La$_2$O$_6$U (P-3m1) was studied in HSE06, where its computed band gap equals 3.3 eV. Hg$_4$Mg$_2$SSe$_5$ (P1) was studied in optB88-vdW (remark: doubtful: it includes the strain energy of another functional's geometry), where its mixing energy relative to MgHg$_2$S$_3$ and MgHg$_2$Se$_3$ in the Cm structure equals 3.567 meV/atom. The (10-10) surface of Co$_2$Cu$_3$Zr$_3$ (P-62m) (5.7 Å film) was studied in HSE06, where its density of electronic states g(E) within roughly 0.2 eV on either side of the Fermi level equals 0.633 states/eV per atom. The (010) surface of ScNb2O6 (P21/c) (7.1 Å film) was studied in HSE06, where its density of electronic states g(E) within roughly 0.2 eV on either side of the Fermi level equals 0.126 states/eV per atom. The (100) surface of NiRh (I4$_1$/amd) (3.6 Å film) was studied in r²SCAN, where its net magnetic moment μ equals 1.0 μ_B/atom. The Al$_\text{In}^{0}$ defect (site 3 of 3) in ordered In$_{0.375}$Ga$_{0.125}$Al$_{0.5}$N (Cm) (32-atom cell) was studied in r²SCAN, where its average outward movement of the atoms coordinating the defect site equals -0.190 Å and its largest atomic shift in the host crystal equals 0.215 Å. The Sn$_\text{Ge}$ defect in GeTi$_2$ (I4/mmm) (1 in 10) was studied in r²SCAN, where its unit-cell parameter a equals 3.699 Å, its unit-cell edge length c equals 14.42 Å, its mean dopant-site bond length (CN = 9) equals 2.793 Å and its atomic volume change ΔΩ/Ω$_0$ equals 1.773 %. Within PBEsol, the (101) surface of CoSiTa$_4$ (P4/mcc) (7.7 Å film) is found to have a γ$_{surf}$ of 3.0 J/m². Within WC, As$_3$LaSb$_3$Y$_5$ (Cm) (remark: doubtful: it includes the strain energy of another functional's geometry) is found to have a formation energy from the elements of -1.4 eV per atom. A neutral O interstitial in CdZn6Se7 (R3m) (42-atom cell) was studied in HSE06, where its computed widest DOS gap near the Fermi level E$_F$ equals 1.937 eV and its computed energy gap between occupied and unoccupied states equals 1.937 eV. Within HSE06, the (001) surface of CuHfSi$_4$Zr (Cmcm) (3.7 Å film) (remark: doubtful: it includes the strain energy of another functional's geometry) is found to have a γ$_{surf}$ of 1.6 J/m². The (110) surface of Nb3Ag2 (I4/mmm) (7.1 Å film) was studied in HSE06, where its computed band gap equals 0.0 eV. Co$_7$Ni$_5$Pd$_2$ (P3m1) was studied in LDA, where its density of electronic states g(E) within roughly 0.4 eV on either side of the Fermi level equals 1.364 states/eV per atom, its spin polarization near E$_F$ equals -47.29 % and its largest atomic spin magnetic moment equals 1.667 μB. The (001) surface of NbCoGe (Pnma) (7.1 Å film) was studied in r²SCAN, where its density of electronic states g(E) within roughly 0.2 eV on either side of the Fermi level equals 1.012 states/eV per atom. ordered TaPd$_9$In$_{0.5}$Ga$_{1.5}$ (I4/mmm) was studied in r²SCAN, where its density ρ equals 11.94 g cm⁻³, its average distance from each atom to its closest neighbor equals 2.723 Å, its unit-cell parameter a equals 5.547 Å, its unit-cell edge length c equals 23.51 Å, its mean bond length at the Ga site for 12-fold coordination equals 2.773 Å and its mean bond length at the In site for 12-fold coordination equals 2.814 Å. BaSrPd2Pb6 (Amm2) was studied in r²SCAN, where its volume equals 30 Å³ per atom. B$_8$LaUW$_2$ (Amm2) was studied in MS0, where its net magnetic moment μ equals 0.0 μ_B/atom. The In$_\text{Sn}$ defect in ordered CaPd$_2$Sn$_{0.5}$Si$_{1.5}$ (P-4m2) (1 in 4) was studied in r²SCAN, where its density of electronic states g(E) within roughly 0.4 eV on either side of the Fermi level equals 0.441 states/eV per atom. The Sn$_\text{In}$ defect (next to 3 Ag, 12 Cu and 1 In) in AgCu$_8$In$_3$ (P3m1) (1 in 9) was studied in HSE06, where its density of electronic states g(E) within roughly 0.4 eV on either side of the Fermi level equals 0.230 states/eV per atom. The (010) surface of lithium azide (LiN$_3$) (C2/m) (8.2 Å film) was studied in r2SCAN+rVV10, where its γ$_{surf}$ equals 0.4 J/m². A nanosheet of GeI$_2$La$_2$ (P-3m1) (1 layer) was studied in rVV10 (remark: doubtful), where its hole conductivity effective mass (directional harmonic mean) equals 0.318 m_0. C substituting for N (site 1 of 4) in Sc6GaN7 (I4/mmm) (14.3% C) was studied in DSH (remark: doubtful), where its total spin magnetic moment of the cell equals 0.488 μB and its largest atomic spin magnetic moment equals 0.133 μB. The (001) surface of Ni$_4$Rh$_3$ (I4/mmm) (12.2 Å film) was studied in r²SCAN, where its E$_{vac}$ − E$_F$ equals 5.1 eV. Within HSE06, the Bi$_\text{Nb}$ defect in tetragonal NbO$_4$Y (10% Bi) is found to have a computed widest DOS gap near the Fermi level E$_F$ of 3.660 eV and a computed energy gap between occupied and unoccupied states of 3.660 eV. When undoped NbO4Y (C2/c) is measured, the band gap is 4.1 eV.